DFT results

formula; space group; case; functional; remark; on-site force constant of Nb along the softest direction [eV/Å²]; intermediate principal value of the onsite force-constant tensor Φii of the niobium atom [eV/Å²]; on-site force constant of Nb along the stiffest direction [eV/Å²]
diamond-cubic Ge; Fd-3m; Nb on Ge's site, charge +1, Nb relaxed off the site, like an interstitial beside a vacancy; DFT-HSE06; "rough, as its electronic state depends on the k-points; the force constants are rough"; 11.9; 14.2; 16.2